{"formula": "YTiC", "sg": "P4/nmm", "case": "on the lattice of YTiO", "xc": "r²SCAN+SOC", "density of states within about 0.2 eV of the Fermi energy [states/eV per atom]": 0.729}
{"formula": "InHf4LiC2", "sg": "P-6m2, #187", "xc": "PBEsol", "remark": "without LO-TO splitting", "ω_max(Γ) [cm^-1]": 611}
{"formula": "β-silicon carbide", "case": "+4.5% biaxial strain in the (111) plane, other dimensions held", "xc": "HSE06+BSE", "n_BSE(589 nm)": 2.839, "experiment": "unstrained SiC (3C, zincblende, F-43m): refractive index = 2.7 (298 K)"}
{"formula": "Si4C3Ge", "sg": "P-43m, #215", "case": "+1.5% biaxial strain in the (001) plane", "xc": "MS-PBEl", "volume per atom [Å³/atom]": 13.0}
{"formula": "ordered Mg0.5Cd0.25Hg0.25S0.5Se0.5", "sg": "Pmm2, #25", "case": "+1.5% biaxial strain in the (010) plane", "xc": "r²SCAN", "lowest q = 0 optical phonon frequency ν_opt (minus sign if imaginary) [cm^-1]": 30.15, "average electronic part of the relative permittivity": 5.478, "isotropically averaged refractive index n(λ → ∞)": 2.341}
{"formula": "Ga2PN", "sg": "P4/mmm, #123", "xc": "r²SCAN", "remark": "without LO-TO splitting", "ω_max(Γ) [cm^-1]": 393}
{"formula": "Zr2InN", "sg": "P63/mmc", "case": "-1.5% biaxial strain in the (0001) plane", "xc": "PBEsol", "lowest q = 0 optical phonon frequency ν_opt (minus sign if imaginary) [cm^-1]": 65.22}
{"formula": "MgAgNaSiTe4", "sg": "I-4, #82", "xc": "r²SCAN", "conduction-band effective mass [m_0]": 0.74}
{"formula": "ordered Sr0.5Ca0.5C2N2S2", "sg": "C2, #5", "xc": "r²SCAN", "remark": "doubtful", "harmonic mean of the directional hole effective masses [m_0]": 1.464}
{"formula": "zinc-blende Si0.5Ge0.5", "case": "+1.5% uniaxial strain along [110]", "xc": "mBEEF", "volume per atom [Å³/atom]": 21.3}
{"formula": "Zn2Hg2SSe2Te", "sg": "Pmm2", "xc": "Stillinger-Weber (force field)", "bulk modulus B_0 [GPa]": 64}
{"formula": "AlPt2V", "sg": "Fm-3m, #225", "xc": "HSE06", "remark": "without LO-TO splitting", "ω_max(Γ) [cm^-1]": 267}